DFT results

Calculations on the O atom (of those within 4 Å) whose 1s level changes most at an O vacancy (charge 0) in amorphous In-Ga-Zn oxide (In:Ga:Zn = 1:1:4) with LAK with a full core hole on r2SCAN geometries (remark: such values missed their lab check; a learned potential made the glass; some sites may ionize in a larger cell; some sites include a lasting rearrangement of the glass) yield a ⟨E_onset⟩ of the O K edge (mean of 3 sites coordinated to 1 In + 1 Ga + 2 Zn, σ_abs = 0.25 Mb, broadening 1 eV, aligned to exp. ZnO peak) of 531.67 eV, a photon energy at which the O K-edge absorption cross-section rises to 0.25 Mb (mean of the 5 sites where the absorber is bonded to 4 Zn, 1 eV broadening, calibrated on the experimental ZnO peak) of 531.78 eV, a center of gravity of the O K-edge absorption from 528 to 548 eV (mean of 25 sites, 1 eV broadening, energy scale calibrated to the measured ZnO peak) of 538.49 eV, a lowest of 25 site-resolved oxygen K-edge absorption centroids (taken from 528 to 548 eV, spectra broadened by 1 eV and calibrated to the experimental ZnO peak) of 537.80 eV, a max E_centroid across 25 sites for O K-edge XAS (528–548 eV, 1 eV broadening, calibrated on the measured ZnO peak) of 538.81 eV and a 1σ of the O K-edge XANES centroid (N = 25 sites) of 0.23 eV.
Calculations on an O atom (neighbours Ga at 1.90 Å (which has 4 O), Ga at 1.96 Å (4 O), In at 2.13 Å (5 O)) in amorphous indium-gallium oxide (1:1 In:Ga) (defect-free, quenched sample 8, 1 eV broadening, energy scale calibrated to ZnO's measured peak) with LAK with a full core hole on r2SCAN geometries (remark: such values missed their lab check; a learned potential made the glass) yield an E_onset (O K-edge, σ = 0.25 Mb) of 532.09 eV, an O K-edge XAS intensity-weighted average energy (IWAE, 528–548 eV) of 538.41 eV, a photon energy of the 1st of 2 absorption maxima at the oxygen K edge of 534.2 eV and a hν at the 2nd of 2 O K-edge absorption maxima of 538.0 eV.
Calculations on an O atom (neighbours Ga at 1.88 Å (which has 5 O), Zn at 2.02 Å (5 O), In at 2.21 Å (6 O), In at 2.38 Å (4 O); 3.44 Å from the defect) at an O vacancy (charge 0; the missing O was bonded to 1 In, 1 Ga and 2 Zn; nearest metals Zn at 1.7 Å, In at 1.7 Å, Ga at 2.0 Å, Zn at 2.4 Å and Zn at 3.5 Å) in amorphous multicomponent oxide with In, Ga and Zn cations in a mole ratio of 2:1:3 (1 eV broadening, energy scale calibrated to ZnO's measured peak) with r2SCAN with half a core hole (remark: such values missed their lab check; a learned potential made the glass; it may ionize in a larger cell; includes a lasting rearrangement of the glass) yield an E_onset (O K-edge, σ = 0.25 Mb) of 531.75 eV, an O K-edge XAS intensity-weighted average energy (IWAE, 528–548 eV) of 538.56 eV, a photon energy of the 1st of 3 absorption maxima at the oxygen K edge of 534.3 eV, a hν at the 2nd of 3 O K-edge absorption maxima of 537.7 eV and an O K-edge absorption peak energy (3rd of 3 peaks) of 546.0 eV.
Calculations on an O atom (neighbours Ga at 1.83 Å (which has 4 O), Zn at 1.97 Å (4 O), Zn at 2.03 Å (5 O)) in amorphous gallium-zinc oxide (1:1 Ga:Zn) (defect-free, quenched sample 8, rearranged to a lower form, 1 eV broadening, energy scale calibrated to ZnO's measured peak) with LAK with a full core hole on r2SCAN geometries (remark: such values missed their lab check; a learned potential made the glass) yield an E_onset (O K-edge, σ = 0.25 Mb) of 531.62 eV, an O K-edge XAS intensity-weighted average energy (IWAE, 528–548 eV) of 538.41 eV, a photon energy of the 1st of 4 absorption maxima at the oxygen K edge of 533.6 eV, a hν at the 2nd of 4 O K-edge absorption maxima of 535.9 eV, an O K-edge absorption peak energy (3rd of 4 peaks) of 538.5 eV and an O K-edge NEXAFS peak position (4th of 4) of 541.0 eV.
With LAK with a full core hole on r2SCAN geometries, we obtain for an O atom (of a hydroxyl; neighbours Zn at 2.03 Å (which has 4 O), In at 2.23 Å (5 O), In at 2.24 Å (6 O); H at 0.969 Å; 0.97 Å from the defect) at interstitial H (charge +1; as a hydroxyl; nearest metals Zn at 2.3 Å, In at 2.4 Å, In at 2.6 Å, In at 2.7 Å and In at 3.5 Å) in amorphous In-Ga-Zn oxide (In:Ga:Zn = 3:2:1) (1 eV broadening, energy scale calibrated to ZnO's measured peak) (remark: such values missed their lab check; a learned potential made the glass) an E_onset (O K-edge, σ = 0.25 Mb) of 533.20 eV, an O K-edge XAS intensity-weighted average energy (IWAE, 528–548 eV) of 539.29 eV, a photon energy of the 1st of 3 absorption maxima at the oxygen K edge of 534.6 eV, a hν at the 2nd of 3 O K-edge absorption maxima of 539.1 eV and an O K-edge absorption peak energy (3rd of 3 peaks) of 541.6 eV.
With r2SCAN with a full core hole, we obtain for an O atom (neighbours Ga at 1.92 Å (which has 4 O), In at 2.11 Å (5 O), In at 2.14 Å (6 O), Ga at 2.23 Å (6 O)) in amorphous In-Ga oxide (In:Ga = 1:2) (defect-free, quenched sample 2, 1 eV broadening, energy scale calibrated to ZnO's measured peak) (remark: such values missed their lab check; a learned potential made the glass) an E_onset (O K-edge, σ = 0.25 Mb) of 532.31 eV, an O K-edge XAS intensity-weighted average energy (IWAE, 528–548 eV) of 538.72 eV, a photon energy of the 1st of 3 absorption maxima at the oxygen K edge of 533.8 eV, a hν at the 2nd of 3 O K-edge absorption maxima of 538.3 eV and an O K-edge absorption peak energy (3rd of 3 peaks) of 545.0 eV.
With r2SCAN with a full core hole, we obtain for the mean spectrum of 8 random O atoms in amorphous In-Ga-Zn oxide (In:Ga:Zn = 2:3:1) (defect-free, quenched sample 3, 1 eV broadening, energy scale calibrated to ZnO's measured peak) (remark: such values missed their lab check; a learned potential made the glass) an E_onset (O K-edge, σ = 0.25 Mb) of 532.03 eV, an O K-edge XAS intensity-weighted average energy (IWAE, 528–548 eV) of 538.62 eV, a photon energy of the 1st of 2 absorption maxima at the oxygen K edge of 534.0 eV and a hν at the 2nd of 2 O K-edge absorption maxima of 537.4 eV.
Calculations on an O atom (neighbours Ga at 1.91 Å (which has 5 O), Zn at 1.92 Å (4 O), In at 2.44 Å (6 O)) in amorphous multicomponent oxide with In, Ga and Zn cations in a mole ratio of 1:4:1 (defect-free, quenched sample 3, 1 eV broadening, energy scale calibrated to ZnO's measured peak) with r2SCAN with a full core hole (remark: such values missed their lab check; a learned potential made the glass) yield an E_onset (O K-edge, σ = 0.25 Mb) of 531.45 eV, an O K-edge XAS intensity-weighted average energy (IWAE, 528–548 eV) of 538.55 eV, a photon energy of the 1st of 4 absorption maxima at the oxygen K edge of 533.3 eV, a hν at the 2nd of 4 O K-edge absorption maxima of 537.6 eV, an O K-edge absorption peak energy (3rd of 4 peaks) of 540.4 eV and an O K-edge NEXAFS peak position (4th of 4) of 544.2 eV.
With LAK with a full core hole on r2SCAN geometries, we obtain for an O atom (neighbours Ga at 1.83 Å (which has 4 O), Zn at 1.88 Å (4 O), Zn at 2.02 Å (4 O)) in amorphous InGaZnO4 generated with a cooling rate of 3 K/ps (defect-free, quenched sample 7, 1 eV broadening, energy scale calibrated to ZnO's measured peak) (remark: such values missed their lab check; a learned potential made the glass) an E_onset (O K-edge, σ = 0.25 Mb) of 532.05 eV, an O K-edge XAS intensity-weighted average energy (IWAE, 528–548 eV) of 538.60 eV, a photon energy of the 1st of 4 absorption maxima at the oxygen K edge of 534.3 eV, a hν at the 2nd of 4 O K-edge absorption maxima of 536.0 eV, an O K-edge absorption peak energy (3rd of 4 peaks) of 539.8 eV and an O K-edge NEXAFS peak position (4th of 4) of 542.2 eV.
Calculations on an O atom (neighbours Zn at 1.90 Å (which has 4 O), In at 2.10 Å (5 O), In at 2.12 Å (6 O)) in amorphous indium-zinc oxide (1:3 In:Zn) (defect-free, quenched sample 5, 1 eV broadening, energy scale calibrated to ZnO's measured peak) with r2SCAN with half a core hole (remark: such values missed their lab check; a learned potential made the glass) yield an E_onset (O K-edge, σ = 0.25 Mb) of 531.26 eV, an O K-edge XAS intensity-weighted average energy (IWAE, 528–548 eV) of 538.64 eV, a photon energy of the 1st of 3 absorption maxima at the oxygen K edge of 534.2 eV, a hν at the 2nd of 3 O K-edge absorption maxima of 538.7 eV and an O K-edge absorption peak energy (3rd of 3 peaks) of 544.9 eV.
Calculations on an O atom (of a hydroxyl; neighbours Zn at 1.99 Å (which has 4 O), Zn at 2.01 Å (4 O), Zn at 2.03 Å (5 O); H at 0.985 Å; 0.99 Å from the defect) at interstitial H (charge +1; as a hydroxyl; nearest metals Zn at 2.4 Å, Zn at 2.4 Å, Zn at 2.4 Å, Ga at 2.6 Å and Zn at 2.8 Å) in amorphous gallium-zinc oxide (1:2 Ga:Zn) (1 eV broadening, energy scale calibrated to ZnO's measured peak) with r2SCAN with a full core hole (remark: such values missed their lab check; a learned potential made the glass; includes a lasting rearrangement of the glass) yield an E_onset (O K-edge, σ = 0.25 Mb) of 533.97 eV, an O K-edge XAS intensity-weighted average energy (IWAE, 528–548 eV) of 539.86 eV, a photon energy of the 1st of 2 absorption maxima at the oxygen K edge of 538.1 eV and a hν at the 2nd of 2 O K-edge absorption maxima of 542.7 eV.
With LAK with a full core hole on r2SCAN geometries, we obtain for an O atom (neighbours In at 2.13 Å (which has 4 O), In at 2.21 Å (5 O), In at 2.38 Å (6 O), In at 2.40 Å (5 O); 2.5 Å from the defect) at an O vacancy (charge +2; the missing O was bonded to 4 In; nearest metals In at 2.3 Å, In at 2.5 Å, In at 2.5 Å, In at 3.1 Å and In at 3.6 Å) in amorphous multicomponent oxide with In, Ga and Zn cations in a mole ratio of 10:1:1 (1 eV broadening, energy scale calibrated to ZnO's measured peak) (remark: such values missed their lab check; a learned potential made the glass) an E_onset (O K-edge, σ = 0.25 Mb) of 530.94 eV, an O K-edge XAS intensity-weighted average energy (IWAE, 528–548 eV) of 537.64 eV, a photon energy of the 1st of 3 absorption maxima at the oxygen K edge of 532.0 eV, a hν at the 2nd of 3 O K-edge absorption maxima of 534.9 eV and an O K-edge absorption peak energy (3rd of 3 peaks) of 538.4 eV.
With r2SCAN with half a core hole, we obtain for an O atom (of a hydroxyl; neighbours Zn at 1.96 Å (which has 4 O), In at 2.03 Å (4 O); H at 0.993 Å; 0.99 Å from the defect) at interstitial H (charge +1; as a hydroxyl; nearest metals Zn at 2.5 Å, Ga at 2.7 Å, In at 2.8 Å, Zn at 3.0 Å and Zn at 3.1 Å) in amorphous multicomponent oxide with In, Ga and Zn cations in a mole ratio of 1:3:6 (1 eV broadening, energy scale calibrated to ZnO's measured peak) (remark: such values missed their lab check; a learned potential made the glass) an E_onset (O K-edge, σ = 0.25 Mb) of 532.60 eV, an O K-edge XAS intensity-weighted average energy (IWAE, 528–548 eV) of 540.43 eV, a photon energy of the 1st of 4 absorption maxima at the oxygen K edge of 536.3 eV, a hν at the 2nd of 4 O K-edge absorption maxima of 538.6 eV, an O K-edge absorption peak energy (3rd of 4 peaks) of 541.0 eV and an O K-edge NEXAFS peak position (4th of 4) of 544.3 eV.
With r2SCAN with a full core hole, we obtain for an O atom (neighbours Ga at 1.98 Å (which has 5 O), In at 2.08 Å (5 O), In at 2.16 Å (6 O)) in amorphous In-Ga oxide (In:Ga = 2:1) (defect-free, quenched sample 4, 1 eV broadening, energy scale calibrated to ZnO's measured peak) (remark: such values missed their lab check; a learned potential made the glass) an E_onset (O K-edge, σ = 0.25 Mb) of 531.69 eV, an O K-edge XAS intensity-weighted average energy (IWAE, 528–548 eV) of 538.39 eV, a photon energy of the 1st of 2 absorption maxima at the oxygen K edge of 534.1 eV and a hν at the 2nd of 2 O K-edge absorption maxima of 539.2 eV.
Calculations on an O atom (neighbours Zn at 1.92 Å (which has 3 O), Zn at 1.93 Å (4 O), Zn at 1.97 Å (4 O), Zn at 2.13 Å (5 O); 3.31 Å from the defect) at an O vacancy (charge +2; the missing O was bonded to 1 In and 3 Zn; nearest metals Zn at 2.3 Å, In at 2.4 Å, Zn at 2.8 Å, Zn at 2.9 Å and Zn at 3.0 Å) in amorphous indium-zinc oxide (1:2 In:Zn) (1 eV broadening, energy scale calibrated to ZnO's measured peak) with r2SCAN with half a core hole (remark: such values missed their lab check; a learned potential made the glass) yield an E_onset (O K-edge, σ = 0.25 Mb) of 531.58 eV, an O K-edge XAS intensity-weighted average energy (IWAE, 528–548 eV) of 538.75 eV, a photon energy of the 1st of 2 absorption maxima at the oxygen K edge of 535.5 eV and a hν at the 2nd of 2 O K-edge absorption maxima of 538.6 eV.
With r2SCAN with half a core hole, we obtain for an O atom (neighbours Ga at 1.83 Å (which has 4 O), Zn at 1.92 Å (4 O), Zn at 2.03 Å (4 O), Zn at 2.14 Å (3 O); 2.46 Å from the defect) at an O vacancy (charge 0; the missing O was bonded to 1 Ga and 2 Zn; nearest metals Zn at 1.6 Å, Zn at 1.6 Å, Ga at 2.4 Å, Zn at 2.7 Å and Zn at 2.8 Å) in amorphous gallium-zinc oxide (1:5 Ga:Zn) (1 eV broadening, energy scale calibrated to ZnO's measured peak) (remark: such values missed their lab check; a learned potential made the glass) an E_onset (O K-edge, σ = 0.25 Mb) of 532.36 eV, an O K-edge XAS intensity-weighted average energy (IWAE, 528–548 eV) of 538.97 eV and a X-ray energy at which the O K-edge absorption has its only peak of 536.6 eV.
With LAK with a full core hole on r2SCAN geometries, we obtain for an O atom (neighbours Ga at 1.88 Å (which has 5 O), Zn at 2.07 Å (5 O), In at 2.08 Å (5 O), Zn at 2.27 Å (5 O); 3.16 Å from the defect) at an O vacancy (charge +2; the missing O was bonded to 3 In; nearest metals In at 2.5 Å, In at 2.6 Å, In at 3.0 Å, Zn at 3.2 Å and Zn at 3.4 Å) in amorphous In-Ga-Zn oxide (In:Ga:Zn = 3:1:2) (1 eV broadening, energy scale calibrated to ZnO's measured peak) (remark: such values missed their lab check; a learned potential made the glass) an E_onset (O K-edge, σ = 0.25 Mb) of 531.48 eV, an O K-edge XAS intensity-weighted average energy (IWAE, 528–548 eV) of 538.75 eV, a photon energy of the 1st of 3 absorption maxima at the oxygen K edge of 534.6 eV, a hν at the 2nd of 3 O K-edge absorption maxima of 540.6 eV and an O K-edge absorption peak energy (3rd of 3 peaks) of 545.9 eV.
Calculations on an O atom (neighbours In at 2.05 Å (which has 5 O), In at 2.14 Å (6 O), In at 2.20 Å (6 O)) in amorphous indium-zinc oxide (5:1 In:Zn) (defect-free, quenched sample 5, 1 eV broadening, energy scale calibrated to ZnO's measured peak) with LAK with a full core hole on r2SCAN geometries (remark: such values missed their lab check; a learned potential made the glass) yield an E_onset (O K-edge, σ = 0.25 Mb) of 531.14 eV, an O K-edge XAS intensity-weighted average energy (IWAE, 528–548 eV) of 538.22 eV, a photon energy of the 1st of 3 absorption maxima at the oxygen K edge of 533.1 eV, a hν at the 2nd of 3 O K-edge absorption maxima of 536.4 eV and an O K-edge absorption peak energy (3rd of 3 peaks) of 540.1 eV.